DFT results

CuPt-ordered InAlP2 [R3m]
functional: PW91
calculated minimum vertical band gap: 1.815 eV
experimental value: Al0.5In0.5P (alloy, F-43m): smallest direct gap 2.61 eV (film, 6e+17 carriers per cm³, p-type cladding layer in laser structure, photoreflectance)

Rb$_{2}$Pd$_{3}$Se$_{4}$ [No. 70], -1.5% biaxial strain parallel to (001)
functional: PBEsol
calculated minimum vertical band gap: 0.890 eV

InAl$_{3}$N$_{4}$ [No. 156]
functional: HSE06@PBE
calculated minimum vertical band gap: 2.582 eV

AgCu$_{3}$OS [No. 160]
functional: r2SCAN
calculated minimum vertical band gap: 1.222 eV

Pb2ZrTiO6 [P4/mmm], at 5 GPa
functional: PBE
calculated minimum vertical band gap: 2.268 eV

YScGaN$_{3}$ [No. 44], at a pressure of 5 GPa
functional: PBEsol
calculated minimum vertical band gap: 1.518 eV

Mg$_{2}$ZnO$_{3}$ [No. 12]
functional: WC
calculated minimum vertical band gap: 3.139 eV

cubic TiO$_{2}$ [No. 225]
functional: PW91
calculated minimum vertical band gap: 1.804 eV
experimental value: TiO2 (anatase, I41/amd): smallest direct gap 3.5 eV